Computed values

AlAs (F$\bar{4}$3m, No. 216), [100] tensile test at a constant confining pressure of 4 GPa, other stresses relaxed, stress and strain measured from the hydrostatically compressed state
functional: DFT (r2SCAN)
remark: past the first instability in r2SCAN
shortest Al-As distance (among the unstrained crystal's neighbours, at the highest stress): 2.61 Å
longest Al-As distance (among the unstrained crystal's neighbours, at the highest stress): 2.61 Å